First-principles data

| Crystal | Space group | Case | Method | Remark | Result |
|---|---|---|---|---|---|
| AuBS2 | C2/c | electron transport | r2SCAN+SOC | - | S (300 K, doping 1e+18 cm⁻³) -649 μV K⁻¹; S (300 K, doping 1e+19 cm⁻³) -451 μV K⁻¹; S (300 K, doping 1e+20 cm⁻³) -257 μV K⁻¹; S (300 K, doping 1e+21 cm⁻³) -88 μV K⁻¹ |
| Bi3InS6 | R3m | positive charge carriers (holes) | HSE06+SOC | - | S (300 K, doping 1e+18 cm⁻³) 458 μV K⁻¹; S (300 K, doping 1e+19 cm⁻³) 263 μV K⁻¹; S (300 K, doping 1e+20 cm⁻³) 92 μV K⁻¹; S (300 K, doping 1e+21 cm⁻³) 64 μV K⁻¹ |
| BaO6SnTe | P-31c | positive charge carriers (holes) | HSE06+SOC | The holes are so heavy that they may hop rather than move in bands, which the calculation assumes | S (300 K, doping 1e+18 cm⁻³) 790 μV K⁻¹; S (300 K, doping 1e+19 cm⁻³) 592 μV K⁻¹; S (300 K, doping 1e+20 cm⁻³) 394 μV K⁻¹; S (300 K, doping 1e+21 cm⁻³) 197 μV K⁻¹ |
| RbV3O8 | P21/m | electrons | HSE06+SOC | - | S (300 K, doping 1e+18 cm⁻³) -644 μV K⁻¹; S (300 K, doping 1e+19 cm⁻³) -446 μV K⁻¹; S (300 K, doping 1e+20 cm⁻³) -248 μV K⁻¹; S (300 K, doping 1e+21 cm⁻³) -68 μV K⁻¹ |
| Ba3O9SrTa2 | P-3m1 | positive charge carriers (holes) | r2SCAN+SOC | - | S (300 K, doping 1e+18 cm⁻³) 767 μV K⁻¹; S (300 K, doping 1e+19 cm⁻³) 569 μV K⁻¹; S (300 K, doping 1e+20 cm⁻³) 372 μV K⁻¹; S (300 K, doping 1e+21 cm⁻³) 179 μV K⁻¹ |
| HfMg2N4Ti | P2/m | positive charge carriers (holes) | r2SCAN+SOC | The undoped crystal's own electrons and holes change the coefficient by 10 μV/K or more up to 10¹⁸ per cm³ at 900 K, and the second set's often at heavier doping and lower temperature too. Those values hang on the gap, and on giving electrons and holes the same relaxation time. r2SCAN usually makes a gap too narrow. HSE06 gives these bands a gap of 1.54 eV | S (300 K, doping 1e+18 cm⁻³) 474 μV K⁻¹; S (300 K, doping 1e+19 cm⁻³) 284 μV K⁻¹; S (300 K, doping 1e+20 cm⁻³) 137 μV K⁻¹; S (300 K, doping 1e+21 cm⁻³) 70 μV K⁻¹ |
| La4O12Zr3 | P-1 | electron transport | r2SCAN+SOC | - | S (300 K, doping 1e+18 cm⁻³) -623 μV K⁻¹; S (300 K, doping 1e+19 cm⁻³) -425 μV K⁻¹; S (300 K, doping 1e+20 cm⁻³) -228 μV K⁻¹; S (300 K, doping 1e+21 cm⁻³) -62 μV K⁻¹ |
| BaO3Ti | P21/m | positive charge carriers (holes) | HSE06+SOC | - | S (300 K, doping 1e+18 cm⁻³) 650 μV K⁻¹; S (300 K, doping 1e+19 cm⁻³) 452 μV K⁻¹; S (300 K, doping 1e+20 cm⁻³) 257 μV K⁻¹; S (300 K, doping 1e+21 cm⁻³) 96 μV K⁻¹ |
| B3KO9Sr4 | Ama2 | positive charge carriers (holes) | r2SCAN+SOC | The holes are so heavy that they may hop rather than move in bands, which the calculation assumes | S (300 K, doping 1e+18 cm⁻³) 708 μV K⁻¹; S (300 K, doping 1e+19 cm⁻³) 510 μV K⁻¹; S (300 K, doping 1e+20 cm⁻³) 312 μV K⁻¹; S (300 K, doping 1e+21 cm⁻³) 120 μV K⁻¹ |
| Cu2HgSnSe4 | Pmn21 | electrons | r2SCAN+SOC | The undoped crystal's own electrons and holes change the coefficient by 10 μV/K or more up to 10¹⁸ per cm³ at 300 K, up to 10¹⁹ at 600 K and up to 10¹⁹ at 900 K, and the second set's often at heavier doping and lower temperature too. Those values hang on the gap, and on giving electrons and holes the same relaxation time. r2SCAN can close a real gap | S (300 K, doping 1e+18 cm⁻³) -82 μV K⁻¹; S (300 K, doping 1e+19 cm⁻³) -67 μV K⁻¹; S (300 K, doping 1e+20 cm⁻³) -28 μV K⁻¹ |
| F3La | Pmmn | positive charge carriers (holes) | HSE06+SOC | - | S (300 K, doping 1e+18 cm⁻³) 682 μV K⁻¹; S (300 K, doping 1e+19 cm⁻³) 484 μV K⁻¹; S (300 K, doping 1e+20 cm⁻³) 292 μV K⁻¹; S (300 K, doping 1e+21 cm⁻³) 136 μV K⁻¹ |
| ZnTe | P6422 | electrons | HSE06+SOC | - | S (300 K, doping 1e+18 cm⁻³) -302 μV K⁻¹; S (300 K, doping 1e+19 cm⁻³) -171 μV K⁻¹; S (300 K, doping 1e+20 cm⁻³) -66 μV K⁻¹ |
| Ga2Mg2N4Sr | Cm | positive charge carriers (holes) | HSE06+SOC | - | S (300 K, doping 1e+18 cm⁻³) 717 μV K⁻¹; S (300 K, doping 1e+19 cm⁻³) 519 μV K⁻¹; S (300 K, doping 1e+20 cm⁻³) 326 μV K⁻¹; S (300 K, doping 1e+21 cm⁻³) 149 μV K⁻¹ |
| SnGe(PO4)2 | C2/m | electrons | r2SCAN+SOC | - | S (300 K, doping 1e+18 cm⁻³) -446 μV K⁻¹; S (300 K, doping 1e+19 cm⁻³) -257 μV K⁻¹; S (300 K, doping 1e+20 cm⁻³) -142 μV K⁻¹; S (300 K, doping 1e+21 cm⁻³) -99 μV K⁻¹ |
| Ag2BaSSiTe3 | Cm | electron transport | r2SCAN+SOC | The undoped crystal's own electrons and holes change the coefficient by 10 μV/K or more up to 10¹⁸ per cm³ at 900 K, and the second set's often at heavier doping and lower temperature too. Those values hang on the gap, and on giving electrons and holes the same relaxation time. r2SCAN usually makes a gap too narrow. HSE06 gives these bands a gap of 1.28 eV | S (300 K, doping 1e+18 cm⁻³) -407 μV K⁻¹; S (300 K, doping 1e+19 cm⁻³) -218 μV K⁻¹; S (300 K, doping 1e+20 cm⁻³) -83 μV K⁻¹; S (300 K, doping 1e+21 cm⁻³) -28 μV K⁻¹ |
| BaPt2S3 | P41212 | electron transport | r2SCAN+SOC | The undoped crystal's own electrons and holes change the coefficient by 10 μV/K or more up to 10¹⁸ per cm³ at 900 K, and the second set's often at heavier doping and lower temperature too. Those values hang on the gap, and on giving electrons and holes the same relaxation time. r2SCAN usually makes a gap too narrow. HSE06 gives these bands a gap of 2.06 eV | S (300 K, doping 1e+18 cm⁻³) -660 μV K⁻¹; S (300 K, doping 1e+19 cm⁻³) -462 μV K⁻¹; S (300 K, doping 1e+20 cm⁻³) -265 μV K⁻¹; S (300 K, doping 1e+21 cm⁻³) -86 μV K⁻¹ |
| Ga2SrTe4 | Cccm | electron transport | r2SCAN+SOC | The undoped crystal's own electrons and holes change the coefficient by 10 μV/K or more up to 10¹⁸ per cm³ at 600 K and up to 10¹⁹ at 900 K, and the second set's often at heavier doping and lower temperature too. Those values hang on the gap, and on giving electrons and holes the same relaxation time. r2SCAN usually makes a gap too narrow. HSE06 gives these bands a gap of 0.85 eV | S (300 K, doping 1e+18 cm⁻³) -312 μV K⁻¹; S (300 K, doping 1e+19 cm⁻³) -135 μV K⁻¹; S (300 K, doping 1e+20 cm⁻³) -35 μV K⁻¹ |
| BaGe7P12 | R-3 | electron transport | HSE06+SOC | - | S (300 K, doping 1e+18 cm⁻³) -648 μV K⁻¹; S (300 K, doping 1e+19 cm⁻³) -450 μV K⁻¹; S (300 K, doping 1e+20 cm⁻³) -256 μV K⁻¹; S (300 K, doping 1e+21 cm⁻³) -77 μV K⁻¹ |
| Cd4BeSe5 | I-4 | holes | r2SCAN+SOC | - | S (300 K, doping 1e+18 cm⁻³) 518 μV K⁻¹; S (300 K, doping 1e+19 cm⁻³) 323 μV K⁻¹; S (300 K, doping 1e+20 cm⁻³) 147 μV K⁻¹; S (300 K, doping 1e+21 cm⁻³) 49 μV K⁻¹ |
| F6PtRb2 | P-3m1 | electron transport | HSE06+SOC | The electrons are so heavy that they may hop rather than move in bands, which the calculation assumes | S (300 K, doping 1e+18 cm⁻³) -788 μV K⁻¹; S (300 K, doping 1e+19 cm⁻³) -589 μV K⁻¹; S (300 K, doping 1e+20 cm⁻³) -391 μV K⁻¹; S (300 K, doping 1e+21 cm⁻³) -191 μV K⁻¹ |
| I2PdTe | P-1 | positive charge carriers (holes) | HSE06+SOC | - | S (300 K, doping 1e+18 cm⁻³) 476 μV K⁻¹; S (300 K, doping 1e+19 cm⁻³) 280 μV K⁻¹; S (300 K, doping 1e+20 cm⁻³) 123 μV K⁻¹; S (300 K, doping 1e+21 cm⁻³) 56 μV K⁻¹ |
| B2BiO6Sc | R-3 | electron transport | r2SCAN+SOC | - | S (300 K, doping 1e+18 cm⁻³) -650 μV K⁻¹; S (300 K, doping 1e+19 cm⁻³) -452 μV K⁻¹; S (300 K, doping 1e+20 cm⁻³) -259 μV K⁻¹; S (300 K, doping 1e+21 cm⁻³) -100 μV K⁻¹ |
| Cd(CH4N2S)2(SCN)2·2H2O | P-1 | electron transport | r2SCAN+SOC | - | S (300 K, doping 1e+18 cm⁻³) -665 μV K⁻¹; S (300 K, doping 1e+19 cm⁻³) -466 μV K⁻¹; S (300 K, doping 1e+20 cm⁻³) -270 μV K⁻¹; S (300 K, doping 1e+21 cm⁻³) -87 μV K⁻¹ |
| Ag2GeHgS3Te | Cm | positive charge carriers (holes) | HSE06+SOC | - | S (300 K, doping 1e+18 cm⁻³) 582 μV K⁻¹; S (300 K, doping 1e+19 cm⁻³) 385 μV K⁻¹; S (300 K, doping 1e+20 cm⁻³) 199 μV K⁻¹; S (300 K, doping 1e+21 cm⁻³) 51 μV K⁻¹ |